{"formula": "(2×1) Si(001) with H termination everywhere else", "case": "band of the antisymmetric deformation of SiH3 bonded to Ge (2 modes per cell) at the reacting site after the step SiH3Cl(g) → SiH3* + Cl* (at neighbouring atoms of two dimers in one row (bare Ge and bare Ge)), 2.4 nm² cell", "xc": "PBEsol", "remark": "not checked against measurements; the product may have lower forms; rough, from few k-points", "infrared band strength per cell, summed over the two in-plane axes [km/mol]": 120}
{"formula": "(101)-oriented alpha-cristobalite SiO2 with 4.9 Q3 Si-OH surface sites per nm²", "case": "band of the O-H stretch of weakly hydrogen-bonded OH bonded to Si (2 modes per cell) at the reacting site before the step O-H* + SiMe2(NMe2)2 → O-SiMe(NMe2)2* + CH4, 1.6 nm² cell", "xc": "PBEsol", "remark": "not checked against measurements", "per-cell infrared absorption intensity for light polarized normal to the surface [km/mol]": 28}
{"formula": "(0001)-oriented β-Si3N4 with 6.0 NH2 and 6.0 NH surface species per nm²", "case": "band of the N-H stretch of weakly hydrogen-bonded NH2 bonded to Hf and Si (one mode per cell) at the reacting site before the step N-HfCl3* + NH3 → N-HfCl2(NH2)* + HCl (earlier: HfCl4 binds at N-H and loses Cl as HCl), 1.5 nm² cell", "xc": "rev-vdW-DF2", "remark": "not checked against measurements", "per-cell infrared absorption intensity for light polarized normal to the surface [km/mol]": 29}